Crystal; Symmetry; Case; Theory; Remark; Surface energy γ [J m-2]
(100)-oriented CoSb2-type P₂Rh surface; -; 15.8 Å thick; rSCAN; doubtful: it includes the strain energy of another functional's geometry; 1.2
(112̄0)-oriented AsLa₂Pd₂Si surface; P6̄m2, #187; 8.6 Å thick; PET-OMAD-S (machine-learned potential); -; 1.2